Calculated properties

formula	symmetry	case	theory	workfunction [eV]
Fe₂Ni₃	I4/mmm	(107) surface	DFT-r2SCAN	4.77